DFT results

orthorhombic NaErTi2O6 (space group #31) / r2SCANh (remark: 4f moments left out) / net magnetic moment μ: 0.00 Bohr magnetons per atom
tetragonal Al2GeSe (space group #122) / r2SCAN+rVV10 / D_calc: 3.63 g/cm³ / energy relative to competing phases: 19 meV/atom / cohesive energy per atom: 3.98 eV per atom
cubic Tm4RhAg (space group #216), (111) face / r²SCAN / surface energy: 1.11 J/m^2
schafarzikite-type zinc antimonite / HSEsol / low-frequency dielectric constant: 10.9
half-Heusler YNiSb / Meep, on r2SCAN with the gap of HSE06 / dense-line contrast of the mask: 92.7 % / best focus (BF) difference between two pitches on the photomask: 8.2 nm
rhombohedral BiAsTeSe2 (space group #160) / optB88-vdW / D_calc: 6.66 g/cm³ / energy relative to competing phases: 5 meV/atom
rhombohedral Cu3VTe3Se (space group #160) / HSE / formation energy: -0.42 eV per atom
monoclinic La5B2N6 (space group #12), temperature: 300 / Boltzmann equation in PET-MAD, on a structure that the potential relaxed and DFT didn't (remark: without scattering by electrons; metallic, and in good metals electrons carry most of the heat; the lattice part leaves out scattering by electrons, so may be too high) / average κ_L at 300 K (MLIP, BTE): 5.73 W/m·K / phonon thermal conductivity in the direction of highest conductivity at 300 K from Boltzmann transport calculations with an ML potential: 6.10 W/m·K / smallest eigenvalue of κ_lat (ML potential, phonon BTE, T = 300 K): 5.39 W/m·K / ratio of κ_L along the most conductive direction to that along the least conductive at 300 K (Boltzmann transport, ML interatomic potential): 1.13 / isotopically pure mean κ_L at 300 K (MLIP, BTE): 5.75 W/m·K / κ_ph(300 K) along a from Boltzmann transport with a machine-learned force field: 5.50 W/m·K
tetragonal Sr8Bi5Cl (space group #82) / r2SCAN+rVV10 / formation energy: -1.32 eV per atom
rhombohedral neodymium aluminum borate (space group #155) / HSE (remark: 4f levels left out) / computed band-gap energy: 7.13 eV
tetragonal Ta2Au (space group #136), (001) face / r²SCAN / workfunction: 4.27 eV
tetragonal CuCd2GaTe4 (space group #121) / r²SCAN / optical dielectric constant calculated with r2SCAN: 9.49
hexagonal HoFe4B (space group #191) / r2SCAN+rVV10 / volume per atom: 12.8 Å³/atom
Hg2CdTeSe2 (space group Cmc21) / r2SCAN+rVV10 / formation energy: -0.34 eV per atom
hexagonal Ta5Al3C (space group #193), (11-22) face / r²SCAN / workfunction: 4.24 eV
rhombohedral CaAl2Se2S2 (space group #166) / r2SCAN+rVV10 / bulk modulus K: 36 GPa